First-principles data

| crystal | symmetry | system | method | remark | result |
|---|---|---|---|---|---|
| NiAs-type MnSb | - | - | PET-OMat-S (machine-learned potential) | without LO-TO splitting | highest-frequency Γ mode without LO–TO splitting 227 cm^-1 |
| monoclinic ordered Sn0.75Ge0.25S2 | P2/m | - | rev-vdW-DF2 | - | V/N 22 Å³/atom |
| monoclinic ordered PdGe0.5Si0.5 | P21/m | - | PBEsol | - | a-axis lattice constant 5.667 Å; unit cell dimension b 3.474 Å; unit cell dimension c 6.175 Å; mass density 8.568 g/cm^3; nearest-neighbor distance averaged over all atoms 2.451 Å; cell angle beta (conventional cell) 90.09 deg |
| LuNi4P2 | P42/mnm | +0.75% biaxial strain in the (100) plane | MACE-MPA-0 (machine-learned potential) | - | V/N 13 Å³/atom |